DFT results

When SmBi3O4Cl4 (space group Pmm2) is calculated with HSE06 hybrid DFT (remark: 4f levels left out), the computed VBM–CBM gap is 3.73 eV.
We ran DD-r2SCANH with spin-orbit coupling on LaNb3O9 (space group #12) and found that its computed VBM–CBM gap is 3.88 eV. Experimentally, LaNb3O9 (perovskite) has a band gap of 3.22 eV.
We ran G0W0 with spin-orbit coupling on Cu2HgSiSe2S2 (space group #5) and found that its computed VBM–CBM gap is 0.78 eV.
When ordered Cd0.8Zn0.2Se (space group #160) is calculated with G0W0 with spin-orbit coupling, the computed VBM–CBM gap is 1.67 eV.